Computed values

rev-vdW-DF2 gives tetragonal francium thallium niobium sulfide FrTl₂NbS₄ (I4̄2m) an orientationally averaged effective hole mass (harmonic average) of 0.714 mₑ.
r2SCAN+D3(BJ) predicts that defect chalcopyrite magnesium gallium selenide has an orientationally averaged effective hole mass (harmonic average) of 0.973 mₑ.
PBEsol gives monoclinic yttrium tin selenide Y₂SnSe₄ (C2/m) an orientationally averaged effective hole mass (harmonic average) of 0.645 mₑ, a G_Hill of 20.81 GPa, a Young's modulus (Voigt–Reuss–Hill average) of 53.94 GPa, a Hill-averaged Poisson ratio of 0.296 and an isotropic aggregate V_P of 3.768 km s⁻¹.
r²SCAN gives ScGaAl2N4 (P-42m) an orientationally averaged effective hole mass (harmonic average) of 2.268 mₑ.